Calculated properties

PtV$_3$O$_9$ [#15]
functional: r²SCAN
states at Fermi level with spin-orbit coupling: 0.17 per eV per atom
cohesive energy with spin-orbit coupling: 5.50 eV/atom

cubic Ru4PrSb12 [No. 204]
functional: r²SCAN
field gradient Vzz (Pr): 0.00 ×10²¹ V/m²
field gradient Vzz (Ru): 5.73 ×10²¹ V/m²
field gradient's asymmetry (Ru): 0.00
quadrupole coupling size (Ru): 63.8 MHz
highest NQR line (Ru): 19.1 MHz
field gradient Vzz (Sb): -19.1 ×10²¹ V/m²